| Crystal | Space group | System | Theory | Remark | Result |
|---|---|---|---|---|---|
| P at the coincidence interface of Mo(110) with two sheets of graphene | - | one solute atom per 1.12 nm², matched at 16:22 surface cells, rotated by 6.2°, graphene strained by -0.1% and -2.6% | r²SCAN+rVV10 | not checked against measurements; an idealized interface, with no sites tried inside the graphene | E_seg at the most favorable segregation site, relative to a substitutional site in bulk Mo (negative if bound) -1.96 eV |
| conversion of S(O)2(OH)(OOH) and SiH(OH)(GeH3)2 to H2SO4 and SiH(OH)(GeH3)(OGeH3) in an aqueous medium | - | undissociated molecules at 1 mol/L in pure water, no explicit solvent | DLPNO-CCSD(T)/CBS//B3LYP-D4 plus ωB97M-V/SMD solvation | checked against only a few measurements | G(products) − G(reactants) at 25 °C -481.6 kJ/mol |
| monoclinic hafnium oxide | - | F_{O}-Ba_{Hf}, on the O site with 3 Hf neighbours at a mean 2.08 Å, net spin 1 μB at charge 0 and 0 μB at charge -1 | HSE | one charge is never the lowest (negative U) | charge-state transition level (-1/0) referenced to the VBM 1.36 eV; charge-state transition level (-1/0) under the CBM 4.36 eV |
| MoP (molybdenum phosphide) | P-6m2, No. 187 | carbon trapped by the molybdenum vacancy, C next to 3 P and 1 Mo, including the vacancy's formation, C taken from diamond, removed Mo referred to the pure element | PBEsol on rescaled r²SCAN geometries | not checked against measurements | heat of solution without zero-point correction 4.53 eV |
| ML SnTe (structure type: SnS) | - | at +4% strain along the armchair axis with the other axis held, in a form that is relaxed from a start with the two planes slid opposite ways, and the metals close together between the chalcogens, on the polar form's lattice | GGA-PBEsol | not checked against measurements | energy referenced to the polar state 184.60 meV per 4-atom cell |
| CH3CH2I* → CH2CH2I* + H* on acac-precovered Mo(110) (2.3 acac/nm²) | - | 1.75 nm² cell, acac: acetylacetonate | harmonic transition-state theory on RPBE//rev-vdW-DF2 | the layer has a lower arrangement that the search missed; the path may rise further; only an estimate, as no saddle converged; may be too fast, as any rise to the separated fragments isn't counted; a reactant or product has no intact minimum; further bonds break past the saddle; the reactant is unbound in this method, so this means little | log10 of the forward rate constant in s⁻¹ at 200 °C 5.1; log10 of the forward rate constant in s⁻¹ at 300 °C 6.2; log10 of the forward rate constant in s⁻¹ at 400 °C 7.0 |
| a free-standing (111) film of 6 cation layers cut from polar orthorhombic (Pca21) HfO2 | - | polar axis c, with 1 × (OH⁻ added on the positive face and H⁺ added on the negative face), doped with 2 Gd for Hf and 1 O vacancy per 45 Å² cell, dopants in the middle layers | LDA on r²SCAN+rVV10 geometries | not checked against measurements; the doped film is only metastable | solution energy relative to bixbyite Gd2O3 and monoclinic HfO2 0.165 eV per Gd |
| gas-phase dissociative ionization e⁻ + MnCp(CO)2(PF3) → MnCp(CO)2⁺ + PF3 + 2 e⁻ | - | - | B2GP-PLYP-D3(BJ)//ωB97X-D3(BJ) | not checked against measurements; the double hybrid and the other functionals disagree; a ground state's spin is unsure | 0 K thermochemical threshold energy 10.32 eV |
| Ni adatom on the Se side of free-standing monolayer Janus 2H-MoSSe | - | - | dielectric-dependent range-separated hybrid r²SCAN | - | lowest-energy charge state for a mid-gap Fermi level 0.00 e; maximum stable defect charge q_max 1 e; smallest stable q (signed) 0.00 e |
| atomic N adsorbed on H-covered Co(0001) (1 ML H in fcc sites) | - | coverage 1.19 per nm² | r²SCAN+rVV10 | not checked against measurements; at best metastable, as a reacted form is lower in r2SCAN+rVV10 | adsorption energy (negative if bound) -3.43 eV; binding energy relative to ½ N2 (negative = more stable than ½ N2) 1.37 eV |
| wurtzite GaN | P63mc | Ca on Ga's site next to S on N's site, charge +1, spin 1/2, about Cs symmetry, nucleus: N with 3 Ga at 1.95 to 2.02 Å and 1 Ca at 2.22 Å, with the most spin | HSE | - | p-orbital spin population in the atom's PAW sphere 0.506 electrons |
| gas-phase insertion WH2Cp2 + SiF2 → WH(SiHF2)Cp2 | - | - | ωB97X-D3(BJ) | - | d(W-H) for the reacting bond of reactant 1 1.70 Å; BO_Mayer(W–H) of the reacting bond in reactant 1 0.90; Hirshfeld atomic charge on tungsten in reactant 1 0.17 e |
| wurtzite AlN | P63mc | As on N's site, net spin 1 μB at charge +1 and 0 μB at charge 0 | HSE06 + one-dimensional multiphonon theory | from an extrapolated curve; such values missed their lab check badly, and real capture can be far faster | direct multiphonon-emission cross section for valence-band hole capture at 300 K, q = 0 3.2e-15 cm²; direct multiphonon-emission cross section for valence-band hole capture at 150 K, q = 0 3.6e-15 cm²; direct multiphonon-emission cross section for valence-band hole capture at 450 K, q = 0 3.4e-15 cm²; hole capture coefficient C_p at 300 K by direct multiphonon capture, initial charge state 0 2.9e-08 cm³/s; E_a(σ_p) near 300 K, q = 0 before capture 0.00 eV |
| bare, unpassivated NiSi(010) (space group No. 62, Pnma setting, b shortest) | - | Cl atom (bonded to Ge, and to Ni of the surface; one of 2 alike) of intact adsorbed GeCl4, coverage 0.89 per nm² | r²SCAN ΔSCF on r²SCAN+rVV10 geometries | its lab check passed, but had no case like this; the thin slab distorts; the surface is metastable, as it has a lower form; partly dissociated, with a bond stretched by over 18%; at best metastable, as a reacted form is lower | binding energy of the Cl 2p3/2 photoemission line (zero at the Fermi level, calibrated using one measured line) 197.90 eV |
| surface of dried amorphous SiO2, with exposed Si atoms under strain and 1.4 free OH per square nanometre | - | C atom (in C9H24N3Zr; bonded to 3 H and N; C-N 1.45 Å) of reacted Zr(NEtMe)4 (split into C9H24N3Zr (on O and Si) and C3H8N (on Si)), coverage 0.69 per nm² | PBEsol ΔSCF on r²SCAN+rVV10 geometries | not checked against measurements; one small patch, and a learned potential made the glass; the surface is metastable, as it has a lower form; other products may be lower | C 1s BE shift relative to the average over 4 C atoms with 3 H and one N neighbor in free Zr(NEtMe)4 molecules -0.67 eV |
| AlSb (aluminum antimonide) | F-43m, No. 216 | interstitial H at the core of the 30° Shockley partial dislocation with Sb core atoms, Burgers vector 1/6⟨112⟩, line along ⟨110⟩, glide plane (111), core structure: glide set, with its core atoms paired along the line, one defect per 17.5 Å of line | r²SCAN | not checked against measurements | ε(+1/-1) − E_VBM in the bulk 0.48 eV |
| the reaction HfCp2NCl* → HfCp2Cl* + N* on Hf/N-terminated HfN(100) | - | - | harmonic transition-state theory on rev-vdW-DF2 | this method missed its lab check on barriers; only an estimate, as no saddle converged | log10 of the forward rate constant in s⁻¹ at 200 °C -15.1; log10 of the forward rate constant in s⁻¹ at 300 °C -10.5; log10 of the forward rate constant in s⁻¹ at 400 °C -7.3; base-10 logarithm of the per-site reverse rate constant in s⁻¹ at 300 °C and unit coverages 4.8 |
| uncovered (111) face of rhodium | - | band of the antisymmetric Si-C stretch of CH3 bonded to Si (mixed with the rock of CH3 bonded to Si; 2 modes per cell) at the reacting site after the step SiMe3(NMe2) → SiMe3* + NMe2*, 1.0 nm² cell | r²SCAN+rVV10 | not checked against measurements; the product may have lower forms | IR intensity per cell with the field normal to the surface 0.3 km/mol |
| CoCp(CO)2 adsorbed on fluorinated monoclinic ZrO2(-111), with 18.0 F per nm² | - | coverage 0.75 per nm², intact | RPBE-D3//r²SCAN+rVV10 | not checked against measurements; the surface is metastable, as it has a lower form; a bond of the surface opens | adsorption energy (negative if bound) -0.53 eV |
| Al3O3N glass | - | one Ne atom, at one cell's lowest site, centred 2.18 Å from the nearest atom of the undisturbed glass, closest contact Ne to Al 2.27 Å | r²SCAN on r²SCAN+rVV10 geometries | not checked against measurements; a learned potential made the glass | E_sol (vs. free gas, < 0 if bound) 0.75 eV |
| amorphous In-Ga-Zn oxide (In:Ga:Zn = 1:1:2) | - | Ga atom (bonded to 4 O; 3.22 Å from the defect) at an O vacancy holding one H (charge +1; as H on metal; the missing O was bonded to 1 In, 1 Ga and 2 Zn; nearest metals Ga at 1.8 Å, Zn at 2.2 Å, In at 2.5 Å, Zn at 2.9 Å and Ga at 3.2 Å) | r²SCAN | such values missed their lab check; a learned potential made the glass | ⁷¹Ga NMR quadrupolar coupling parameter C_Q 18.5 MHz; quadrupolar asymmetry 0.83 |
| rutile TiO2 | P42/mnm | Pt on Ti's site, net spin 2 μB at charge +2 and 1 μB at charge +1 | HISS | the spin is unsure; depends on the cell's size | ΔQ in the one-dimensional configuration coordinate diagram (+2/+1) 2.58 amu^½ Å; maximum atomic displacement between charge states +2 and +1 0.23 Å |
| cleavage of the Si–Si bond in the Si cluster model SiH(SiH3)2-SiH3 by aqueous F⁻ | - | 1 further explicit water, etchant at 1 mol/L, associative path | ωB97M-V/C-PCM//B3LYP-D4 | this method missed its lab check; with so few waters the separated reactants lie too high, so the etchant seems too reactive | ΔG of the reactant complex vs. separated reactants (25 °C) 18.5 kJ/mol; Gibbs free energy at 25 °C of adduct intermediate Int1 referenced to the infinitely separated reactants 11.7 kJ/mol; Gibbs energy change from the separated reactants to transition state 2 (Si–Si bond scission) at 25 °C 70.1 kJ/mol; ΔG of the second intermediate vs. separated reactants (bond broken, new group bound to the center, 25 °C) 60.2 kJ/mol; relative Gibbs energy of TS3 at 25 °C (Si-O bond formation and H transfer, separated reactants = 0) 63.1 kJ/mol; relative free energy of the product complex (PC) at 25 °C, with the sum of the isolated reactants set to zero -48.9 kJ/mol |
| 3C-SiC | F-43m | Pt on Si's site, net spin 0 μB at charge +2 and 1 μB at charge +1 | r²SCAN | the same atoms are lower as another defect | ΔQ in the one-dimensional configuration coordinate diagram (+2/+1) 0.70 amu^½ Å; maximum atomic displacement between charge states +2 and +1 0.05 Å |